Computed values

We ran r2SCAN+rVV10 on wurtzite AlN with Be on 25% of the cation sites and Sn on 25% of the cation sites (stress-free, one quasi-random Al24Be12Sn12N48 cell, lowest unconstrained path found for polarization reversal in 48 formula units) and found that its transition-state cell volume normalised by the number of cation sites is 21.85 Å^3, its c/a at the transition state is 1.604 and its calculated energy gap (at the transition state) is 1.92 eV.
We ran r2SCAN+rVV10 on the antipolar Pbca phase of ZrO2 with La and V substituted on 9.38% and 9.38% of the cation sites, respectively (stress-free, one quasi-random Zr26La3V3O64 cell) and found that its crystal volume per cation-sublattice site is 34.29 Å^3.
When polar orthorhombic (Pca21) ZrO2 with Pr on 12.5% of the cation sites and compensating vacancies on 3.12% of the O sites (stress-free, one quasi-random Zr28Pr4O62 cell) is calculated with r2SCAN+rVV10 (remark: the polar phase is strongly distorted), the crystal volume per cation-sublattice site is 35.00 Å^3 and the average polar distortion amplitude per anion, measured from the fluorite positions is 0.175 Å.
We ran r2SCAN+rVV10 on the antipolar Pbca phase of ZrO2 with Ga and V substituted on 3.12% and 3.12% of the cation sites, respectively (stress-free, one quasi-random Zr30GaVO64 cell) and found that its crystal volume per cation-sublattice site is 33.29 Å^3.
When polar orthorhombic (Pca21) Hf0.5Zr0.5O2 with Y on 12.5% of the cation sites and compensating vacancies on 3.12% of the O sites ((111) film at 0% biaxial strain, one quasi-random Hf14Zr14Y4O62 cell, lowest unconstrained path found for polarization reversal in 32 formula units) is calculated with r2SCAN+rVV10, the transition-state cell volume normalised by the number of cation sites is 33.83 Å^3 and the calculated energy gap (at the transition state) is 3.88 eV.
We ran r2SCAN+rVV10 on polar orthorhombic (Pca21) ZrO2 with Be on 3.12% of the cation sites and compensating vacancies on 1.56% of the O sites ((111) film at +2% biaxial strain, one quasi-random Zr31BeO63 cell, uniform polarization reversal with the polar and spacer layers swapping roles) and found that its transition-state cell volume normalised by the number of cation sites is 34.54 Å^3 and its calculated energy gap (at the transition state) is 4.30 eV.
We ran r2SCAN+rVV10 on Pca2₁ ZrO2 with Ca on 3.12% and Nb on 6.25% of the cation sites (stress-free, one quasi-random Zr29Nb2CaO64 cell, uniform polarization reversal through the tetragonal structure) and found that its transition-state cell volume normalised by the number of cation sites is 34.02 Å^3 and its calculated energy gap (at the transition state) is 3.75 eV.
We ran r2SCAN+rVV10 on wz-AlN with a cation-site Y concentration of 8.33% ((0001) film at -2% biaxial strain, one quasi-random Al44Y4N48 cell, uniform polarization reversal through the layered hexagonal structure) and found that its transition-state cell volume normalised by the number of cation sites is 19.45 Å^3, its c/a at the transition state is 1.504 and its calculated energy gap (at the transition state) is 3.25 eV.
When polar orthorhombic (Pca21) ZrO2 with Ti on 12.5% of the cation sites (clamped to the polar phase's (111) plane at +2% biaxial strain, in its own lowest orientation, one quasi-random Zr28Ti4O64 cell) is calculated with r2SCAN+rVV10 (remark: the best-oriented polar phase is strongly distorted), the crystal volume per cation-sublattice site is 34.20 Å^3 and the average in-plane stress (positive = tensile, negative = compressive) is 3.5 GPa.
We ran r2SCAN+rVV10 on wurtzite AlN with Zn on 12.5% of the cation sites and Ge on 12.5% of the cation sites (stress-free, one quasi-random Al36Zn6Ge6N48 cell, lowest unconstrained path found for polarization reversal in 48 formula units) and found that its transition-state cell volume normalised by the number of cation sites is 21.71 Å^3, its c/a at the transition state is 1.626 and its calculated energy gap (at the transition state) is 2.43 eV.
We ran r2SCAN+rVV10 on polar orthorhombic (Pca21) HfO2 with Sc on 12.5% of the cation sites and compensating vacancies on 3.12% of the O sites ((001) film at +2% biaxial strain, one quasi-random Hf28Sc4O62 cell, uniform polarization reversal through the tetragonal structure) (remark: the tetragonal structure is distorted) and found that its transition-state cell volume normalised by the number of cation sites is 34.19 Å^3 and its calculated energy gap (at the transition state) is 4.42 eV.
When antipolar orthorhombic (Pbca) ZrO2 with La on 6.25% of the cation sites and Nb on 6.25% of the cation sites (clamped to the polar phase's (001) plane at 0% biaxial strain, in its own lowest orientation, one quasi-random Zr28La2Nb2O64 cell) is calculated with r2SCAN+rVV10, the crystal volume per cation-sublattice site is 34.18 Å^3 and the average in-plane stress (positive = tensile, negative = compressive) is 0.0 GPa.
We ran r2SCAN+rVV10 on rock salt Zn0.67Mg0.33O with S on 8.33% of the anion sites (stress-free, one quasi-random Zn32Mg16O44S4 cell) and found that its crystal volume per cation-sublattice site is 20.16 Å^3.
When Ca and Si co-doped wurtzite AlN (16.7% and 16.7% of cation sites, respectively) ((0001) film at -1% biaxial strain, one quasi-random Al32Ca8Si8N48 cell, uniform polarization reversal through the layered hexagonal structure) is calculated with r2SCAN+rVV10, the transition-state cell volume normalised by the number of cation sites is 21.31 Å^3, the c/a at the transition state is 1.576 and the calculated energy gap (at the transition state) is 2.48 eV.
When (Ca, Zr) co-doped layered hexagonal AlN with 16.7% Ca and 16.7% Zr on the cation sites, layers held flat (clamped to the wurtzite phase's (0001) plane at -1% biaxial strain, one quasi-random Al32Ca8Zr8N48 cell) is calculated with r2SCAN+rVV10, the crystal volume per cation-sublattice site is 22.04 Å^3, the ratio of lattice constants c/a is 1.452 and the average in-plane stress (positive = tensile, negative = compressive) is -24.7 GPa.
When polar orthorhombic (Pca21) HfO2 with Eu on 6.25% of the cation sites and compensating vacancies on 1.56% of the O sites (stress-free, one quasi-random Hf30Eu2O63 cell, uniform polarization reversal with the polar and spacer layers swapping roles) is calculated with r2SCAN+rVV10 (remark: another path to the same state is lower; 4f levels left out), the transition-state cell volume normalised by the number of cation sites is 35.57 Å^3 and the calculated energy gap (at the transition state) is 3.96 eV.
We ran r2SCAN+rVV10 on La-substituted Pbca HfO2 (antipolar orthorhombic), La/(all cations) = 6.25%, compensating O vacancy site fraction = 1.56% (clamped to the polar phase's (111) plane at 0% biaxial strain, in its own lowest orientation, one quasi-random Hf30La2O63 cell) and found that its crystal volume per cation-sublattice site is 33.55 Å^3 and its average in-plane stress (positive = tensile, negative = compressive) is 0.0 GPa.
We ran r2SCAN+rVV10 on zinc blende GaN co-doped with 25% Be and 25% Ge on the cation sites (stress-free, one quasi-random Ga24Be12Ge12N48 cell) and found that its crystal volume per cation-sublattice site is 20.58 Å^3.
We ran r2SCAN+rVV10 on antipolar orthorhombic (Pbca) ZrO2 with N on 3.12% of the anion sites and F on 3.12% of the anion sites (stress-free, Zr32O60N2F2 cell) and found that its crystal volume per cation-sublattice site is 33.84 Å^3.
We ran r2SCAN+rVV10 on (Mg, Ge) co-doped layered hexagonal GaN with 16.7% Mg and 16.7% Ge on the cation sites, layers held flat (stress-free, one quasi-random Ga32Mg8Ge8N48 cell) and found that its crystal volume per cation-sublattice site is 22.12 Å^3 and its ratio of lattice constants c/a is 1.367.
We ran r2SCAN+rVV10 on polar orthorhombic (Pca21) HfO2 with Gd on 6.25% of the cation sites and compensating vacancies on 1.56% of the O sites ((111) film at +3% biaxial strain, one quasi-random Hf30Gd2O63 cell, uniform polarization reversal with oxygen crossing the cation planes, through Pbcm) (remark: 4f levels left out) and found that its transition-state cell volume normalised by the number of cation sites is 34.13 Å^3 and its calculated energy gap (at the transition state) is 3.96 eV.
When Pca2₁ HfO2 with Sr on 3.12% and Ta on 6.25% of the cation sites (stress-free, one quasi-random Hf29Ta2SrO64 cell) is calculated with r2SCAN+rVV10, the crystal volume per cation-sublattice site is 33.28 Å^3 and the average polar distortion amplitude per anion, measured from the fluorite positions is 0.288 Å.